ωB97M-V//ωB97X-D3(BJ) gives gaseous CuF(NH2)⁺ (cation of: amidofluorocopper) (remark: a ground state's spin is unsure) a ground-state spin multiplicity of 3.
transition-state theory on r2SCAN+rVV10 predicts that the reaction [C2H5O]* + Ru(tmm)(CO)3 → [C2H5O]Ru(tmm)(CO)2* + CO (Ru(tmm)(CO)3 = tricarbonyl(trimethylenemethane)ruthenium) at a full inhibitor layer of ethanol (bound by EtOH + OH* → C2H5O* + H2O; 4.7 per nm²) on amorphous Ta₂O₅ with 4.7 OH/nm² (1.27 nm² slab cell, gas phase at 10 Pa) (remark: not checked against measurements; from a constrained structure, not a true saddle; one patch of a glass that a learned potential made; the slab has a lower form; the true top may be higher; with estimated vibrations) has a log10 of the net rate per site in s⁻¹, ignoring competing reactions (150 °C) of -20.3, a log10 of the net rate per site in s⁻¹, ignoring competing reactions (250 °C) of -16.6 and a log10 of the net rate per site in s⁻¹, ignoring competing reactions (350 °C) of -14.1.
LAK on r2SCAN geometries predicts that an In atom (bonded to 6 O at 2.09 to 2.49 Å) in a-In-Zn-O (cation ratio In:Zn = 1:2) (defect-free quenched configuration #2) (remark: such values missed their lab check, which had only other elements; a learned potential made the glass; the sign means little, as η is near 1) has a quadrupole coupling C_Q of ¹¹⁵In of -153 MHz.
HSE06 ΔSCF on r2SCAN+rVV10 geometries predicts that an O atom (bonded to Mo, and to Zn of the surface) of intact adsorbed MoO2Cl2 on amorphous InGaZnO₄ with 6.9 OH groups/nm² (coverage 0.86 × 10¹⁴ cm⁻²) (remark: its lab check passed, but had no case like this; one small patch, and a learned potential made the glass; the surface is metastable, as it has a lower form; partly dissociated, with a bond stretched by over 18%; at best metastable, as a reacted form is lower; a bond of the surface opens) has a core-level O 1s binding energy (from the vacuum level of the adsorbate-free surface, calibrated to one measured line) of 535.95 eV and a core-level O 1s binding-energy shift (relative to the substrate's own line) of 1.41 eV.
optB88-vdW//rev-vdW-DF2 gives the (111) facet of ZrSi₂ (zirconium disilicide) [Cmcm] (outer planes as cut: Si/Zr/Zr/Si at depths of 0.0/0.1/0.9/1.0 Å, axes: 3.7 × 14.8 × 3.7 Å) (remark: not checked against measurements) a surface energy (at mid-range chemical potentials) of 1.75 J/m².
ωB97M-V/SMD//B3LYP-D4 with no outer waters gives the aqueous conversion of [Hf(CH4N2O)(OH)4(H2O)] (octahedral, singlet, ligand bound by 1 carbonyl O) to [Hf(CH4N2O)(OH)4] (trigonal bipyramidal, singlet, ligand bound by 1 carbonyl O) (balanced by liquid water; ligand, in any protonation state: urea) (remark: not checked against measurements) a standard Gibbs energy change at 25 °C of 11.1 kJ/mol.
r²SCAN gives wurtzite GaN containing 4.17 at.% boron relative to total cations (film orientation (0001), -3% biaxial strain, single quasi-random Ga₄₆B₂N₄₈ supercell, mono-domain) (remark: not checked against measurements) a piezoelectric constant e33 of 0.33 C/m², a piezoelectric constant e31 of -0.69 C/m², a piezoelectric constant e15 of -0.43 C/m² and a piezoelectric constant e31,f of a clamped film of -0.76 C/m².
ωB97M-V/SMD//B3LYP-D4 predicts that HF-induced splitting of Ge(SiH₃)₂(OH)-SiH₃ (SiGe model cluster) at its Ge–Si bond under aqueous conditions (direct mechanism with no adduct intermediate, 3 additional explicit waters, etchant concentration 1 mol/L) (remark: this method missed its lab check) has an electronic energy of the reactant complex relative to the separated reactants of -34.5 kJ/mol, an electronic energy of the transition state relative to the separated reactants (Ge-F forms, Ge-Si breaks and 2 H transfers) of 109.8 kJ/mol and an electronic energy of the product complex relative to the separated reactants of -57.0 kJ/mol.
r²SCAN predicts that H at the Cu(111)/Ta₂N(0001) coincidence interface (trigonal Ta₂N, Ta-terminated) (most stable interstitial site, 0.72 nm² per solute atom, 13:9 coincidence of surface unit cells, 13.9° in-plane rotation, strain in Ta₂N of -1.2% and -1.2%) (remark: not checked against measurements; an idealized interface, with no sites tried inside the Ta2N) has a segregation energy from an interstitial site in bulk Cu (negative if bound) of -0.50 eV.
transition-state theory on r2SCAN+rVV10 predicts that tetrakis(ethylmethylamido)hafnium adsorbed on a full inhibitor layer of acetylacetone (enol) (bound by Hacac → C5H7O2* + ½ H2; 2.7 per nm²) on bare (111) face of copper (slab cell with a surface area of 1.48 nm²) (remark: not checked against measurements; the inhibitors move aside, over an unknown barrier; with estimated vibrations) has a Arrhenius activation energy of molecular desorption (250 °C) of 1.22 eV, a log10 of the prefactor of molecular desorption in s⁻¹ (250 °C) of 21.1, a log10 of the rate constant of molecular desorption in s⁻¹ (150 °C) of 6.6, a log10 of the rate constant of molecular desorption in s⁻¹ (250 °C) of 9.4 and a log10 of the rate constant of molecular desorption in s⁻¹ (350 °C) of 11.3.
r²SCAN predicts that monoclinic (P21/c) HfO2 with P on 12.5% of the cation sites and compensating vacancies on 3.12% of the cation sites (stress-free, one quasi-random Hf27P4O64 cell) (remark: not checked against measurements) has a mean optical permittivity of 4.23.
ωB97M-V//ωB97X-D3(BJ) gives the reaction IF₂(g) + e⁻ → IF⁻(g) + F(g) (remark: not checked against measurements) a thermochemical threshold energy at 0 K of -0.09 eV.
scalar-relativistic r2SCAN predicts that the isolated neutral H–He diatomic system (unrestricted formalism, lowest electronic state obtained) has an expectation value of S² (1.2 Å apart) of 0.75, an expectation value of S² (1.3 Å apart) of 0.75, an expectation value of S² (1.4 Å apart) of 0.75, an expectation value of S² (1.5 Å apart) of 0.75, an expectation value of S² (1.6 Å apart) of 0.75 and an expectation value of S² (1.8 Å apart) of 0.75.
r2SCAN+rVV10 gives zinc blende Ga0.75Sc0.25N with B on 16.7% of the cation sites (stress-free, one quasi-random Ga28Sc12B8N48 cell) an effective coordination number of Ga of 4.0, a mean bond length of Ga of 1.952 Å, an effective coordination number of Sc of 3.9, a mean bond length of Sc of 2.072 Å, an effective coordination number of B of 3.2 and a mean bond length of B of 1.543 Å.
r2SCAN-D4/SMD//B3LYP-D4 with no outer waters and a literature proton hydration energy predicts that the aqueous half-reaction [VO2(H2O)4]⁺ + e⁻ ⇌ [VO(OH)2(H2O)2] + H2O (remark: the same calculation in ωB97M-V/SMD missed its lab check; the method's mean absolute error on like measurements is 0.26 V) has a standard reduction potential vs SHE of 0.43 V.
r2SCAN+rVV10 gives a regular Ga-O bond near the interface of amorphous Al2O3 on amorphous In3GaZn2O8 (0.4 Å into the amorphous Al2O3 from interface 1, total charge 0, reaction: Ga-O + HF → Ga-F + H-O) (remark: one path at one site in one model; the end is hardly a minimum; not checked against measurements) a reverse barrier of 0.02 eV and a reaction energy (final less initial state) of 0.22 eV.